First-principles data

La2Rh2Au (Cmmm), compare: elements by RPBE -> RPBE equilibrium volume 24.35 Å3/atom, formation energy computed using the RPBE functional -0.760 eV atom⁻¹